Computed values

Calculations on a substitutional Zn atom in diamond cubic elemental silicon (space group Fd-3m) (charge 0, spin 1, about C3v symmetry, nucleus: Si with 4 Si at 2.35 to 2.36 Å, 6.01 Å from the atom with the most spin, mean of 3 alike) with HSE06 (remark: the ground state is unsure; sensitive to the k-mesh; the isotropic part lacks core polarization) yield a ²⁹Si Fermi contact term of -3.78 MHz and a ²⁹Si dipolar hyperfine coupling T (A∥ = a_iso + 2T) of -1.72 MHz.